{"formula": "first saddle point on the pathway for aqueous-phase Si–N cleavage by HF in a Si(NH2)3–NHSi(OH)3 cluster representing silicon nitride", "case": "3 further explicit waters, etchant at 1 mol/L, associative path; at this point: Si-F forms", "xc": "ωB97M-V/SMD//B3LYP-D4", "Si-N Wiberg bond order (bond to the leaving group)": 0.76, "intrinsic atomic orbital charge on the central Si [e]": 1.76, "intrinsic atomic orbital charge on the leaving N [e]": -1.22, "Si-F Wiberg bond order (forming bond)": 0.12}
{"formula": "Li2PdAl", "sg": "#216", "xc": "PBEsol + Boltzmann transport with electron-phonon scattering", "remark": "the same calculation in r2SCAN missed its lab check on Hall coefficients for a constant mean free path", "ordinary weak-field Hall coefficient at 295 K (negative if electron-like) [×10⁻¹⁰ m³/C]": 0.607, "phonon-limited Hall mobility at 295 K [cm²/(V s)]": 8.4}
{"formula": "Sc(Me-amd) adsorbed on Al/Sc-terminated Al3Sc(111)", "case": "Me-amd: N,N'-dimethylacetamidinate", "xc": "rev-vdW-DF2", "shortest bond from adsorbate Sc to surface Al [Å]": 2.80, "longest Sc-N bond length within the adsorbate [Å]": 2.12, "longest C-N bond length within the adsorbate [Å]": 1.45, "Sc-C bond length within the adsorbate [Å]": 2.46, "C-C bond length within the adsorbate [Å]": 1.50}
{"formula": "amorphous GaZnO_x (Ga/Zn = 1/1)", "case": "H atom (neighbours Ga at 1.73 Å (which has 3 O), Zn at 1.84 Å (3 O); nearest O at 2.63 and 2.65 Å) at an O vacancy holding one H (charge 0; as H on metal; the missing O was bonded to 2 Ga and 2 Zn; nearest metals Ga at 1.6 Å, Ga at 1.7 Å, Zn at 2.1 Å, Zn at 2.4 Å and Zn at 2.9 Å)", "xc": "LAK on r2SCAN geometries", "remark": "not checked against measurements; a learned potential made the glass; this form is never the stable one in HSE06", "isotropic ¹H hyperfine coupling [MHz]": 250, "principal ¹H hyperfine value (smallest in size) [MHz]": 247, "principal ¹H hyperfine value (middle in size) [MHz]": 250, "principal ¹H hyperfine value (largest in size) [MHz]": 254}
{"formula": "low-density non-crystalline InGaZnO4 (mass density 4.75 g/cm³)", "case": "Zn atom (bonded to 4 O; 3.50 Å from the defect) at interstitial H (charge -1; as a hydroxyl; nearest metals Zn at 2.6 Å, Zn at 2.6 Å, In at 2.7 Å, Ga at 2.8 Å and Ga at 3.1 Å)", "xc": "r2SCAN meta-GGA", "remark": "such values missed their lab check; a learned potential made the glass; metals trap two of the electrons, and in HSE06 such forms are almost never as stable as charge +1", "quadrupole coupling C_Q of ⁶⁷Zn [MHz]": 25.2, "field-gradient asymmetry η": 0.58}
{"formula": "the gas-phase dissociative electron attachment e⁻ + YCl3(AsH3) → YCl2(AsH3) + Cl⁻", "xc": "CCSD(T)//ωB97X-D3(BJ)", "remark": "not checked against measurements", "thermochemical threshold energy at 0 K [eV]": 2.18}
{"formula": "wurtzite-type GaN with calcium substituted on 8.33% and titanium on 8.33% of the cation sites", "case": "(0001) film, +2% biaxial strain, one Ga40Ca4Ti4N48 SQS, single-domain", "xc": "r2SCAN meta-GGA", "remark": "not checked against measurements", "piezoelectric constant e33 [C/m²]": 1.40, "piezoelectric constant e31 [C/m²]": -0.13, "piezoelectric constant e15 [C/m²]": -0.15, "piezoelectric constant e31,f of a clamped film [C/m²]": -0.62}
{"formula": "amorphous SiO2 surface with a Si-CH3 density of 4.1 nm⁻²", "case": "reaction RuO4 → RuO4* (with its Ru=O added across a bond of the surface's Si, which opens), in-plane cell area 1.45 nm²", "xc": "HSE06-D3(BJ)//r2SCAN+rVV10", "remark": "r2SCAN+rVV10 missed its lab check on barriers; may include the release of crowding strain; one patch of a glass that a learned potential made; the slab may have a lower form", "transition-state energy (relative to the separated reactants) [eV]": 1.50}